Simulation summary

PtCr2O8 in C2/m by r²SCAN + spin-orbit coupling (remark: The undoped crystal's own electrons and holes change the coefficient by 10 μV/K or more up to 10¹⁹ per cm³ at 900 K, and the second set's often at heavier doping and lower temperature too. Those values, of which some even have their sign reversed, hang on the gap, and on giving electrons and holes the same relaxation time. r2SCAN usually makes a gap too narrow. HSE06 gives these bands a gap of 2.12 eV) => intrinsic Seebeck coefficient at 600 K -286 uV/K, intrinsic Seebeck coefficient at 900 K -207 uV/K
Li2ZnSn in #225 by r²SCAN + spin-orbit coupling (remark: The undoped crystal's own electrons and holes change the coefficient by 10 μV/K or more up to 10²¹ per cm³ at 300 K, up to 10²¹ at 600 K and up to 10²¹ at 900 K, and the second set's often at heavier doping and lower temperature too. Those values hang on the overlap, and on giving electrons and holes the same relaxation time. r2SCAN can close a real gap. HSE06 gives these bands no gap) => intrinsic Seebeck coefficient at 300 K 2 uV/K, intrinsic Seebeck coefficient at 600 K 5 uV/K, intrinsic Seebeck coefficient at 900 K 7 uV/K